Computed values

According to r2SCAN+rVV10, copper disulfide (space group C2/m) has a magnetic moment of 0.00 μB per atom.

According to r2SCAN, CaMgGe2 (space group C2/m) has a magnetic moment of 0.00 μB per atom.

According to r2SCAN, gallium nitride (space group Pbam) has a magnetic moment of 0.00 μB per atom.

At the r2SCAN+rVV10 level, orthorhombic iodine shows a magnetic moment of 0.00 μB per atom.

According to HSEsol, silver orthovanadate (space group P21/c) has a magnetic moment of 0.00 μB per atom.

At the r2SCAN level, V3Mn4Ga (space group R3) shows a magnetic moment of 0.65 μB per atom.

According to HSE06, molybdenum oxytrichloride (space group P-421m) has a magnetic moment of 0.00 μB per atom.

According to r2SCAN+rVV10, LaCuSiTe4 (space group P-1) has a magnetic moment of 0.00 μB per atom.

At the r2SCAN level, InGa3O6 (space group Pbca) shows a magnetic moment of 0.00 μB per atom.

At the r2SCAN level, Rh2GaAs (space group Pmn21) shows a magnetic moment of 0.00 μB per atom.

At the r2SCAN+rVV10 level, RuAu3P3 (space group P1) shows a magnetic moment of 0.00 μB per atom.

At the r2SCAN level, Ti6CuGa (space group F4132) (remark: the magnetic order is undecided) shows a magnetic moment of 0.07 μB per atom.

According to r2SCAN+rVV10, AuSiNS (space group Pbca) has a magnetic moment of 0.00 μB per atom.

According to r2SCAN, yttrium orthoferrite (space group R3m) has a magnetic moment of 0.00 μB per atom.

At the r2SCAN level, Sc2CrMoN5 (space group P21/c) shows a magnetic moment of 0.00 μB per atom.

At the r2SCAN level, CaMg7Si4 (space group P-43m) shows a magnetic moment of 0.00 μB per atom.

At the r2SCAN level, CoBO3 (space group R-3c) shows a magnetic moment of 0.00 μB per atom.

At the r2SCAN level, SrCoMnN2 (space group Cmcm) shows a magnetic moment of 0.46 μB per atom.

According to r2SCAN+rVV10, ZnIn2SnSb4 (space group P-42c) has a magnetic moment of 0.00 μB per atom.

According to r2SCAN+rVV10, ZrAsP (space group Pnma) has a magnetic moment of 0.00 μB per atom.

According to HSE06, YPdRuO5 (space group P21/c) has a magnetic moment of 0.00 μB per atom.

According to r2SCAN, Mn2HgGa (space group P4/mmm) has a magnetic moment of 0.00 μB per atom.

At the r2SCAN level, V5Fe4B2 (space group Cmmm) shows a magnetic moment of 0.39 μB per atom.

At the r2SCAN level, Li4InO2 (space group P3m1) shows a magnetic moment of 0.00 μB per atom.